Calculated properties

## the first transition state in the aqueous cleavage of the Al-N bond of Al(OH)2(H2O)-NHAl(OH)2(H2O) (a cluster model of AlN) by HF2⁻ with NH4⁺, 3 further explicit waters, etchant at 1 mol/L, its parts already together, a path on which the metal first binds the new group; at this point: Al-F forms
ωB97M-V/SMD//B3LYP-D4 results
Al-N Wiberg bond order (bond to the leaving group): 0.46
IAO partial charge of the central Al: 1.49 e
leaving-nitrogen IAO charge: -1.04 e
Wiberg bond index of the forming Al–F bond: 0.14

## a-Ga-Zn-O (cation ratio Ga:Zn = 1:2), O atom (neighbours Zn at 1.95 Å (which has 3 O), Zn at 1.96 Å (4 O), Zn at 1.98 Å (5 O), Zn at 1.99 Å (4 O); 2.65 Å from the defect) at an O vacancy (charge 0; the missing O was bonded to 1 Ga and 3 Zn; nearest metals Zn at 1.4 Å, Ga at 1.7 Å, Zn at 1.9 Å, Zn at 2.4 Å and Zn at 3.4 Å)
r2SCAN with half a core hole results
remark: such values missed their lab check; a learned potential made the glass
shift in the O K-edge absorption threshold with respect to the same atom without the defect: -0.28 eV
centre-of-gravity shift of the O K-edge absorption spectrum with respect to the same atom in the defect-free cell: -0.14 eV

## decomposition of surface-bound CH3CH2I to surface-bound CH3CHI and H on Ir(111) with 7.8 coadsorbed Cl atoms per nm², in-plane cell area 1.03 nm²
harmonic transition-state theory on RPBE//rev-vdW-DF2 results
remark: the barrier may be too high, as the path starts above the reactants' lowest state; the layer rearranges into a higher form than its reference, and a lower one may exist; the search may have missed a lower arrangement of the layer; the reactant is unbound in this method, so this means little
log10 k_f(200 °C) in s⁻¹: -8.3
log10 k_f(300 °C) in s⁻¹: -4.7
log10 k_f(400 °C) in s⁻¹: -2.2

## YAl3N4 (space group Cm), substitutional Au on the Y site (Au_Y), atomically ordered alloy
HSE06 results
d_NN(Au–N) at q = -2: 2.08 angstrom
distance of the Au atom from the lattice site, charge -2: 0.53 angstrom

## the gas-phase ion-pair formation e⁻ + YEt2(OH) → YEt2⁺ + OH⁻ + e⁻
PBE0-D3(BJ)//ωB97X-D3(BJ) results
remark: not checked against measurements
0 K thermochemical limit for the reaction: 8.89 eV

## the transition state of the gas-phase oxygen transfer Pt(CH3)2(CO) + N2O → PtO(CH3)2(CO) + N2, singlet path
ωB97X-D3(BJ) results
N-O distance (breaking bond): 1.66 angstrom
Mayer bond order of the breaking N–O bond: 0.49
interatomic distance R(Pt-O) of the incipient bond: 1.97 angstrom
Mayer bond index for the forming Pt-O bond: 0.80

## Ge(100)(2×1) with 0.5 ML OH and 0.5 ML H paired on each dimer, with OH confined to one side of the row, N atom (in N2, which has no bond to the surface; bonded to N; accepting an H bond from O; one of 2 alike) of reacted N2O (split into N2 (with no bond to the surface) and O (on Ge)), adsorbate coverage of 0.78 per nm²
r2SCAN+rVV10 results
remark: other products may be lower
N-N bond distance: 1.09 angstrom
accepted H-bond length (H···acceptor, O donor): 2.26 angstrom
vertical position with respect to the top non-H surface atom prior to adsorption: 1.6 angstrom

## bare rutile SnO2(110), ordered monolayer of the thiol C10H5F17S (R-SH → RS* + H*, R = 1H,1H,2H,2H-perfluorodecyl, H* on a surface anion), 2.33 molecules per nm², 1 per cell
BEEF-vdW on rev-vdW-DF2 geometries results
remark: this kind of calculation missed its lab check; sensitive to the slab's thickness; such changes were mostly too negative
ΔΦ (vacuum level shift, no band bending): 0.01 eV

## Sn–O bond scission in SnF3-OSn(OH)3, a molecular model of SnO2, via acidic hydrolysis with H3O⁺ in water, reactants plus 3 explicit H2O, etchant conc. 1 M, hydrolysis route
r2SCAN-D4/SMD//B3LYP-D4 results
remark: this method missed its lab check; the metal has fewer neighbors than in many solids, so may react far more easily than its film; the metal may hold too few waters; ωB97M-V's barriers on metals are below measured ones; forms with a further bridge, which can be much lower, were left out
Gibbs energy of activation at 25 °C taken as the largest increase from the reactants or any preceding minimum: 63.6 kJ mol⁻¹
log10 of the pseudo-first-order Eyring rate constant per bond in s⁻¹ at 25 °C and 1 mol/L etchant: 1.7

## HfZrO4 (space group Pc), Au on Hf's site, net spin 0 μB at charge -3 and 1 μB at charge -4
DD-r2SCAN + one-dimensional multiphonon theory with HSE06 coupling results
remark: it has rearranged away from the named sites; one charge is never the lowest (negative U); from an extrapolated curve; the repulsion is overstated; such values missed their lab check badly, and real capture can be far faster
direct NMP electron capture cross section, 300 K, charge state -3: 1.8e-21 cm²

## gaseous BCl3(PMe3), name: trichloro(trimethylphosphine)boron
CCSD(T)//ωB97X-D3(BJ) results
remark: not checked against measurements
vertical IE: 9.84 eV
adiabatic ionization potential (cation consists of loosely bound fragments): 8.88 eV

## amorphous phase of In-Ga-Zn-O with 10:1:1 cation stoichiometry, Zn atom (bonded to 4 O; 3.69 Å from the defect) at interstitial H (charge -1; as H on metal; nearest metals In at 1.9 Å, In at 2.2 Å, Ga at 2.9 Å, Zn at 2.9 Å and In at 3.1 Å)
r2SCAN results
remark: such values missed their lab check; a learned potential made the glass; usually not the lowest form at this charge
⁶⁷Zn quadrupolar coupling constant C_Q: 17.8 MHz
electric-field-gradient (EFG) asymmetry η: 0.34

## the gas-phase dissociative electron attachment e⁻ + SeCl(OtBu) → Se(OtBu)⁻ + Cl
r2SCAN-D4//ωB97X-D3(BJ) results
remark: not checked against measurements
0 K thermochemical limit for the reaction: 0.97 eV

## alpha-Al2O3, F–Hf complex (F_O–Hf_Al), charge 0, atom: F with 2 Al at 1.82 to 1.86 Å, 1 Hf at 2.17 Å and 1 O at 2.31 Å, part of the defect
r2SCAN results
ground-state q_Bader(F): -0.92 e

## clean AlN(10-10), reaction C3H8(g) → CH(CH3)2* + H* (dissociative adsorption; CH(CH3)2 goes to the Al atom and H to the N atom) at two top atoms that face each other across a trough (bare Al and bare N), 1.23 nm² cell
r2SCAN+rVV10 results
zero-point vibrational energy (ZPVE) correction to the barrier from the adsorbed state: -0.13 eV
ZPE(TS) − ZPE(separated reactants): -0.12 eV
zero-point energy correction to the adsorption energy before reaction: 0.02 eV
ΔZPE_rxn (separated reactants → product): -0.01 eV

## amorphous SiO2 with a surface OH density of 4.1 nm⁻², surface O atom (bonded to Si, and to Nb of the adsorbate; level with the adsorbate-free surface's top heavy atom; one of 2 alike) beside the adsorbed product of the step O-H* + O-NbCl4* → (O)2NbCl3* + HCl (earlier: NbCl5 binds at O-H and loses Cl as HCl), adsorbate coverage of 0.69 per nm²
PBEsol ΔSCF on r2SCAN+rVV10 geometries results
remark: its lab check passed, but had no case like this; one small patch, and a learned potential made the glass; the surface is metastable, as it has a lower form; the product may have lower forms
E_B(O 1s) (adsorbate-free surface E_vac = 0, calibrated to one experimental line): 537.55 eV
binding energy offset of the oxygen 1s photoemission peak from the substrate's own peak: -0.61 eV

## bare Rh(111), loss peak (mostly the symmetric C-H stretch of CH3 bonded to O) in the infrared difference spectrum (after less before, reacting groups only, field normal to the surface, 20 cm-1 line width) of the step OMe* → O* + CH3* (earlier: OMe is adsorbed alone), 1.0 nm² cell
r2SCAN+rVV10 results
remark: such values missed their lab check in r2SCAN+rVV10; the product may have lower forms
band position (harmonic approximation): 2998 cm^-1

## freestanding 1L h-BN, one impact of a neutral 25 eV Xe atom, incident along the normal, on a line that passes 0.71 Å from B at the top and 0.73 Å from N at the top, slab at 0 K, at the moment of the greatest force on the projectile
r2SCAN+rVV10 on r2SCAN geometries results
remark: not checked against measurements; one trajectory, not a mean
potential energy V (zero for the slab at rest with the projectile far away): 7.84 eV

## amorphous InGaZnO4, In atom (bonded to 5 O; 3.41 Å from the defect) at an O vacancy holding one H (charge -1; as H on metal; the missing O was bonded to 1 In, 2 Ga and 1 Zn; nearest metals Ga at 1.5 Å, Zn at 1.7 Å, In at 2.4 Å, Ga at 2.5 Å and Ga at 2.9 Å)
LAK on r2SCAN geometries results
remark: such values missed their lab check, which had only other elements; a learned potential made the glass; it may ionize in a larger cell; metals trap two of the electrons, and in HSE06 such forms are almost never as stable as charge +1
¹¹⁵In nuclear quadrupole coupling constant (C_Q): 271 MHz

## a-In-Ga-O (cation ratio In:Ga = 1:2), Ga atom (bonded to 5 O; 3.34 Å from the defect) at interstitial H (charge -1; as a hydroxyl; nearest metals Ga at 2.4 Å, Ga at 2.5 Å, Ga at 2.7 Å, Ga at 2.8 Å and In at 3.2 Å)
LAK on r2SCAN geometries results
remark: such values missed their lab check; a learned potential made the glass; it may ionize in a larger cell; metals trap two of the electrons, and in HSE06 such forms are almost never as stable as charge +1
⁷¹Ga C_Q: -12.4 MHz

## beta-Ga2O3, Li–Zr complex (Li_Ga–Zr_Ga), charge 0, spin 1/2, on the Ga site with 4 O at a mean 1.84 Å and the Ga site with 6 O at a mean 2.00 Å, about C1 symmetry, nucleus: O with 2 Ga at 1.89 to 2.00 Å and 1 Li at 1.94 Å, with the most spin
HSE06 results
¹⁷O principal hyperfine coupling constant (smallest in magnitude): 64.1 MHz
¹⁷O A-tensor eigenvalue of intermediate magnitude: 66.8 MHz
¹⁷O principal hyperfine coupling constant (largest in magnitude): -312 MHz
core-polarization contribution to the ¹⁷O isotropic hyperfine coupling constant: 108 MHz

## a-In-Zn-O (cation ratio In:Zn = 1:2), O atom (bonded to 1 In and 3 Zn; 2.67 Å from the defect) at an O vacancy holding two H (charge 0; as two H on metals; the missing O was bonded to 1 In and 3 Zn; nearest metals Zn at 1.9 Å, Zn at 2.0 Å, In at 2.1 Å, Zn at 2.7 Å and Zn at 2.9 Å)
HSE06 on r2SCAN geometries results
remark: such values missed their lab check; a learned potential made the glass
nuclear quadrupole coupling constant C_Q of ¹⁷O: -2.46 MHz

## amorphous phase of In-Ga-Zn-O with 2:3:1 cation stoichiometry, Ga atom (bonded to 5 O; 2.92 Å from the defect) at an O vacancy holding one H (charge -1; as H on metal; the missing O was bonded to 2 In, 1 Ga and 1 Zn; nearest metals In at 1.7 Å, Zn at 2.2 Å, Ga at 2.3 Å, In at 3.1 Å and Ga at 3.4 Å)
r2SCAN results
remark: not checked against measurements; a learned potential made the glass; it may ionize in a larger cell; metals trap two of the electrons, and in HSE06 such forms are almost never as stable as charge +1; without the cell's charged background, about 0.2 eV higher per unit of positive charge; with the core hole its sign may differ
Ga 1s binding energy shift without final-state effects, relative to the Ga average in the defect-free film: 0.20 eV
Ga 1s binding energy shift in the initial-state approximation, relative to the same atom without the defect: 0.06 eV

## ZnO, Li–S complex (Li_Zn–S_O), charge 0, spin 1/2, about Cs symmetry, nucleus: O with 4 Zn at 1.95 to 1.99 Å, 3.34 Å from the atom with the most spin, mean of 2 alike
DD-PBE0 on HSE06 geometries results
remark: this charge is never the stable one
¹⁷O A_iso: -5.76 MHz
¹⁷O dipolar hyperfine coupling T (A∥ = a_iso + 2T): -6.62 MHz
quadrupolar coupling constant χ of oxygen-17: -0.69 MHz
atomic spin population (Voronoi partitioning): 0.038 electrons

## paratellurite (TeO2), substitutional Be on the Te site (Be_Te)
HSE06 results
remark: this charge state isn't settled
d_NN(Be–O) at q = +2: 1.53 angstrom
distance of the Be atom from the lattice site, charge +2: 1.52 angstrom
d_NN(Be–O) at q = +1: 1.58 angstrom
distance of the Be atom from the lattice site, charge +1: 1.14 angstrom
d_NN(Be–O) at q = -2: 1.52 angstrom
distance of the Be atom from the lattice site, charge -2: 1.11 angstrom

## hydroxylated m-ZrO2(-111) at a bridging OH coverage of 4.5 nm⁻², O atom (in C9H17N2O3Zr; bonded to 2 O) of the adsorbed product of the step O-Zr(C5H5)(NMe2)2* + O3 → O-Zr(C5H5)(NMe2)(NMeCH2-OOOH)* (earlier: ZrCp(NMe2)3 binds at O-H and loses NMe2 as HNMe2), adsorbate coverage of 0.75 per nm²
r2SCAN ΔSCF on r2SCAN+rVV10 geometries results
remark: not checked against measurements; the product may have lower forms
initial-state part of the O 1s shift (relative to O bonded to 2 O in gaseous O3): -4.76 eV

## amorphous In-Zn oxide (In:Zn = 5:1), O atom (bonded to 4 In; 3.14 Å from the defect) at an O vacancy holding two H (charge 0; as two H on metals; the missing O was bonded to 3 In; nearest metals In at 1.8 Å, In at 2.2 Å, In at 2.3 Å, In at 3.1 Å and In at 3.3 Å)
r2SCAN results
remark: not checked against measurements; a learned potential made the glass; includes a lasting rearrangement of the glass; with the core hole its sign may differ
O 1s binding energy shift without final-state effects, relative to the O average in the defect-free film: 0.36 eV
O 1s binding energy shift in the initial-state approximation, relative to the same atom without the defect: 0.23 eV

## antipolar Pbca phase of ZrO2 with Y and V substituted on 3.12% and 3.12% of the cation sites, respectively, fully relaxed Zr30YVO64 supercell, one special quasi-random structure
r2SCAN+rVV10 results
average AIM (Bader) charge of Y: 2.25 e
average AIM (Bader) charge of Zr: 2.69 e
average AIM (Bader) charge of V: 2.33 e
average AIM (Bader) charge of O: -1.33 e

## gaseous CHBrI, name: bromoiodomethyl radical
binary-encounter-Bethe (BEB) theory on G0W0 levels//ωB97X-D3(BJ) results
remark: not checked against measurements
electron energy at the peak of the ionisation cross section: 59 eV

## initially bare monoclinic HfO2(-111), then modified (added HF: 1.5 per nm²), recoil ejection of F from the surface, kick along the outward normal to the F atom, which has 1 F-Hf bond to the surface and lies 0.07 Å below the highest atom, 1.31 nm² cell at 0 K
r2SCAN molecular dynamics results
remark: not checked against measurements; it probably comes clear as an ion, and the cost of making it neutral is counted
minimum recoil kinetic energy needed to escape the surface: 7.83 eV
threshold recoil energy / frozen-atom removal energy: 1.08

## bulk AlSb (F-43m) in which Ge substitutes for 6.25% of the Al (N_Ge = 1.1×10²¹ cm⁻³), periodically repeated neutral impurity, at the pure host's r2SCAN+rVV10 lattice constants, SOC not included
TASK on r2SCAN geometries results
remark: not checked against measurements
calculated ⟨E⟩ − E_v of the minority-spin impurity band in the bandgap: 1.65 eV
calculated lowest energy of the in-gap impurity band in the minority-spin channel with respect to the valence band edge: 1.25 eV
calculated minority-spin in-gap impurity band maximum above the valence band edge: 1.77 eV
fractional occupancy of the in-gap impurity band in the minority-spin channel: 7 %
Ge-projected weight of the in-gap impurity band (minority spin): 22 %
degree of localisation of the minority-spin in-gap impurity band on the atoms neighbouring Ge: 52 %

## SrO-terminated (001) surface of tetragonal SrTiO3, bare before adsorbing 9.9 HF per nm², surface area of 1.21 nm² per cell
r2SCAN+rVV10 results
remark: a rebuilt layer, which a real surface needn't reach
mean atoms-in-molecules (AIM) charge by Bader partitioning for added F with Sr coordination number 2: -0.84 e
average F-Sr distance for added F with 2 bonded Sr neighbors: 2.448 angstrom